{"formula": "SiOCH(CH3)2 adsorbed on the TiSi2 (131) facet terminated by silicon and titanium (C54 structure, a axis shortest, c axis longest)", "xc": "r2SCAN+rVV10//rev-vdW-DF2", "remark": "the same calculation in rev-vdW-DF2 missed its lab check", "energy of formation from CH4(g), H2O(g), SiH4(g) and H2(g) [eV]": 0.02}
{"formula": "C2H5* → CH3CH* + H* on the N-terminated ε-TaN(10-11) surface", "xc": "harmonic transition-state theory on optB88-vdW//rev-vdW-DF2", "remark": "the same calculation in rev-vdW-DF2 missed its lab check on barriers", "log10 k_fwd (s⁻¹) at 200 °C": 6.3, "log10 k_fwd (s⁻¹) at 300 °C": 7.5, "log10 k_fwd (s⁻¹) at 400 °C": 8.4, "300 °C reverse rate constant per site at unit coverages, log10(k/s⁻¹)": 1.9}